Within r2SCAN, a Zn atom (neighbours O at 1.90, 1.91 and 1.96 Å; H at 1.71 Å; nearest metal Zn at 2.88 Å; 1.71 Å from the defect) at an O vacancy holding one H (charge -1; as H on metal; the missing O was bonded to 3 In and 2 Zn; nearest metals In at 1.8 Å, Zn at 2.1 Å, In at 2.3 Å, In at 2.8 Å and Zn at 2.9 Å) in amorphous indium zinc oxide with an atomic In:Zn ratio of 1:2 (remark: such values missed their lab check; a learned potential made the glass; it may ionize in a larger cell; metals trap two of the electrons, and in HSE06 such forms are almost never as stable as charge +1) is found to have a quadrupole coupling C_Q of ⁶⁷Zn of 14.3 MHz and a field-gradient asymmetry η of 0.55.
Within optB86b-vdW, the WSi2N4/WSi2N4 bilayer at 0° twist in AbBcBbA BcCaCcB registry (P = 4 GPa along the layer normal, ABC notation starting at the bottom, uppercase for anion sites) (remark: not checked against measurements) is found to have an interlayer spacing between the facing atomic planes of 2.719 Å, an electrostatic potential step (vacuum above minus below) of 264.9 mV, an interlayer shear mode of rigid layers of 22.0 cm-1, an interlayer breathing mode of rigid layers of 42.5 cm-1 and a mean electrostatic potential at the upper layer's atoms minus the lower's of 258.3 mV.
(001)-oriented polar orthorhombic HfO2 (space group Pca2_1) between short-circuited titanium-terminated TiN(111) electrodes (8 cation planes thick, rock-salt TiN strained to fit the film, abrupt single-domain model, polarization counted from cubic fluorite, with 1/2 O removed and 1/2 F added for each outermost cation at its top interface, at the top electrode) was studied in TASK on r2SCAN+rVV10 geometries (remark: the same calculation in r2SCAN+rVV10 missed its lab check; includes any change in the interface's bonding), where its change in the electron barrier on polarization switching (pointing away from the electrode minus toward it) equals 0.44 eV.
Within r2SCAN+rVV10, the etch step Cl2(g) → Cl (on 1 O and 1 Zn) + Cl (on 2 Zn), with the surface's Zn-O formed, and Zn-O parted (Cl2 breaking its Cl-Cl bond) on bare wurtzite ZnO(10-10) (1.34 nm² cell) is found to have a zero-point correction to the activation barrier (from the adsorbed state) of -0.05 eV, a zero-point correction to the transition-state energy (relative to the separated reactants) of -0.03 eV, a zero-point correction to the adsorption energy before reaction of 0.02 eV and a zero-point correction to the reaction energy (from the separated reactants to the product) of 0.00 eV.
Within r2SCAN+rVV10, the reaction Hf(N2H4)* + 4 F* → Hf vacancy + HfF4(N2H4)(g) at a top Hf atom (originally bonded to 6 F) on HfF4 surface with (100) orientation (1.52 nm² slab cell) (remark: not checked against measurements) is found to have a desorption energy of the etch product of 4.57 eV.
Within HSE06, a Hf substitutional on Zr adjacent to an Al substitutional on Zr in monoclinic ZrO2 (charge 0, spin 1/2, about C1 symmetry, nucleus: O with 3 Zr at 2.05 to 2.20 Å, 2.76 Å from the atom with the most spin) (remark: a lower, rearranged state exists) is found to have a principal ¹⁷O hyperfine value (smallest in size) of -1.52 MHz, a principal ¹⁷O hyperfine value (middle in size) of -1.84 MHz, a principal ¹⁷O hyperfine value (largest in size) of -21.8 MHz and a core-polarization part of the isotropic ¹⁷O hyperfine coupling of 5.52 MHz.
Within optB86b-vdW, a parallel heterobilayer of CdCl2 on SnSe2 with AbC BcA stacking (stacking order: bottom → top, anions: uppercase, in-plane lattices: strained to match) (remark: not checked against measurements) is found to have a valence band maximum relative to the vacuum above of -6.047 eV and a conduction band minimum relative to the vacuum above of -5.356 eV.
Within r2SCAN, a Zn atom (bonded to 5 O at 2.00 to 2.37 Å) in non-crystalline In–Ga–Zn oxide with [In]:[Ga]:[Zn] = 2:1:3 (undefected host, quenched structure no. 7) (remark: such values missed their lab check; a learned potential made the glass) is found to have a quadrupole coupling C_Q of ⁶⁷Zn of -16.1 MHz and a field-gradient asymmetry η of 0.46.
One impact of a neutral 50 eV Ar atom on clean Si0.5Ge0.5(100) p(2x2) slab with tilted dimers (projectile launched perpendicular to the surface, aimed to miss germanium 4.4 Å deep by 0.68 Å and silicon 5.8 Å deep by 1.25 Å, 0 K substrate, depths taken from the highest host atom, negative above it) was studied in r2SCAN molecular dynamics (remark: one trajectory, not a mean), where its distance from the projectile to its nearest atom (at 0.8 fs) equals 3.80 Å, its distance from the projectile to its nearest atom (at 5 fs) equals 3.30 Å, its distance from the projectile to its nearest atom (at 9.2 fs) equals 2.86 Å, its distance from the projectile to its nearest atom (at 13.4 fs) equals 2.52 Å, its distance from the projectile to its nearest atom (at 17.7 fs) equals 2.32 Å and its distance from the projectile to its nearest atom (at 22 fs) equals 2.33 Å.
An O atom (bonded to 3 Ga; 3.09 Å from the defect) at interstitial H (charge +1; as a hydroxyl; nearest metals Ga at 2.4 Å, Ga at 2.5 Å, Ga at 2.9 Å, Ga at 3.1 Å and Zn at 3.3 Å) in amorphous Ga-Zn oxide (Ga:Zn = 5:1) was studied in LAK on r2SCAN geometries (remark: such values missed their lab check; a learned potential made the glass), where its quadrupole coupling C_Q of ¹⁷O equals 5.85 MHz.
the gas-phase ligand exchange Al(CH3CH(CH3)O)(CH3)2 + In(CH3)3 → Al(CH3)3 + In(CH3CH(CH3)O)(CH3)2 was studied in collision-limit rate theory on r2SCAN-D4//ωB97X-D3(BJ) (remark: not checked against measurements; no saddle was found, and the real rate may be far lower), where its log10 of an upper bound on the rate constant in cm³ molecule⁻¹ s⁻¹ (100 °C, high-pressure limit) equals -20.3, its log10 of an upper bound on the rate constant in cm³ molecule⁻¹ s⁻¹ (200 °C, high-pressure limit) equals -18.2, its log10 of an upper bound on the rate constant in cm³ molecule⁻¹ s⁻¹ (300 °C, high-pressure limit) equals -16.8 and its log10 of an upper bound on the rate constant in cm³ molecule⁻¹ s⁻¹ (400 °C, high-pressure limit) equals -15.8.
Within rev-vdW-DF2//r2SCAN+rVV10, the etch step *HfF2 + HF(g) → *HfF2-F + H (on 1 O), where F is shared with Hf (HF splitting its H-F bond; once the site has reacted with 2 HF) on clean monoclinic HfO2(001) surface (1.06 nm² slab cell) (remark: not checked against measurements; other bonds change too; the surface is metastable, as it has a lower form) is found to have an energy of the same dissociation (from the separated reactants to its lowest product found, which may be bonded otherwise than in the equation) of -1.40 eV.